Computed values

According to rev-vdW-DF2, the transition state for diffusion of F into the Si-terminated tetragonal WSi<sub>2</sub>(112) surface (most weakly held atom of an adsorbed F layer, 4.8 atoms per nm² (4 per cell), remainder left on the surface, between the shallow (≤ 2.15 Å) and deeper (2.15–4.3 Å) minima, both lowest-energy sites) has a lower frequency of the two F modes orthogonal to the reaction coordinate in a rigid host of 215 cm⁻¹ and a wavenumber ν̃ of the higher of two localised F modes across the path in a static lattice of 554 cm⁻¹.
At the rev-vdW-DF2 level, subsurface fluorine occupying an interstitial position in Ir(100) (most stable subsurface site at depths of 2.15 to 4.3 Å, 1.7 F per nm²) (remark: the real surface reconstructs, unlike this one) shows a frequency ν of the softest of the three localized F modes with the host held fixed of 398 cm⁻¹, a median of the three fluorine vibration frequencies in the rigid-lattice approximation of 445 cm⁻¹ and a vibrational wavenumber of F in the frozen host (highest of its three modes) of 447 cm⁻¹.
At the rev-vdW-DF2 level, subsurface interstitial F under the Si-terminated C49-TiSi2(021) surface (axes a < c < b, 1.2 F atoms/nm², most stable site up to 2.37 Å deep) (remark: the real surface would probably be partly covered by its own adatoms; a host atom moved far off its site; metastable, as a structure with a displaced host atom lies lower) shows a frequency ν of the softest of the three localized F modes with the host held fixed of 197 cm⁻¹, a median of the three fluorine vibration frequencies in the rigid-lattice approximation of 271 cm⁻¹ and a vibrational wavenumber of F in the frozen host (highest of its three modes) of 326 cm⁻¹.
At the rev-vdW-DF2 level, interstitial F in the subsurface of Si-terminated TaSi<sub>2</sub>(10-12) (10 F adatoms per cell (9.8 nm⁻²), the most weakly bound one moved to its preferred site between 2.15 and 4.3 Å deep while the rest remain adsorbed) (remark: the layer reconstructs the surface, and other reconstructions may be lower; metastable, as a structure with a displaced host atom lies lower) shows a frequency ν of the softest of the three localized F modes with the host held fixed of 227 cm⁻¹, a median of the three fluorine vibration frequencies in the rigid-lattice approximation of 272 cm⁻¹ and a vibrational wavenumber of F in the frozen host (highest of its three modes) of 381 cm⁻¹.
At the r2SCAN meta-GGA level, a single F atom inserted into amorphous Ru<sub>37</sub>Ta<sub>37</sub>N<sub>26</sub> (strongest binding site in one cell, Ta neighbor distances 2.16/2.19/2.59 Å) (remark: a most stable site has a host atom moved to another place, and a lower one may have been missed; a learned potential made the glass) shows a frequency of the lowest of three localized F vibrations with the host held fixed of 269 cm⁻¹, a F local vibrational mode (LVM) frequency (middle of three, fixed host) of 292 cm⁻¹ and a vibrational frequency ν<sub>max</sub> of F (highest of 3 modes, fixed host) of 369 cm⁻¹.
At the r2SCAN meta-GGA level, an extra F atom in amorphous W2N (in one cell, at the most stable site, with nearby atoms W 2.14, W 2.19, W 2.46, W 2.70 Å away) (remark: a most stable site has a host atom moved to another place, and a lower one may have been missed; a learned potential made the glass) shows a frequency of the lowest of three localized F vibrations with the host held fixed of 104 cm⁻¹, a F local vibrational mode (LVM) frequency (middle of three, fixed host) of 302 cm⁻¹ and a vibrational frequency ν<sub>max</sub> of F (highest of 3 modes, fixed host) of 398 cm⁻¹.